DFT results

At the rev-vdW-DF2//r²SCAN+rVV10 level, the reaction C4H9S* → C4H8 + S* + H* at a full inhibitor layer of butanethiol (bound by BuSH + F* → C4H9S* + HF; 4.2 per nm²) on amorphous HfO2 with 6.7 F per nm² (1.19 nm² cell) (remark: r2SCAN+rVV10 missed its lab check on layers' densities and losses; one patch of a glass that a learned potential made; the slab has a lower form) shows a kinetic barrier of 2.18 eV, a reaction energy ΔE, products in the adsorbed state of 1.19 eV, a reaction energy including product desorption of 1.67 eV and a desorption energy of the gaseous by-product of 0.48 eV. According to r²SCAN+rVV10, the reaction [C5H7O2]* + Ru(cymene)(chd) → [C5H7O2]Ru(cymene)* + chd (Ru(cymene)(chd) = (1,3-cyclohexadiene)(p-cymene)ruthenium) at a full inhibitor layer of acetylacetone (enol) (bound by Hacac → C5H7O2* + ½ H2; 3.4 per nm²), less one molecule per cell, on bare TiN(100) (1.78 nm² cell) (remark: not checked against measurements; a higher saddle may lie on the way; from a constrained structure, not a true saddle; its electronic state is in doubt) has an ETS − EIS, with the adsorbed state as initial state (IS) of 2.84 eV. According to ωB97M-V//r²SCAN+rVV10, the reaction Ru(cymene)(chd·H)* + H2 → Ru(chd·H)(H2)* + cymene (with further changes of bonds) on amorphous SiO2 with 4.1 OH per nm², carrying the product of O-H* + Ru(cymene)(chd) → O-Ru(cymene)(chd·H)* (1.45 nm² cell) (remark: not checked against measurements; a lower path may exist; one patch of a glass that a learned potential made; the precursor's own reaction is doubtful; the saddle covers only part of the step; the slab has a lower form) has an ETS − EIS, with the adsorbed state as initial state (IS) of 1.54 eV and an apparent barrier (transition state vs. separated reactants) of 1.35 eV.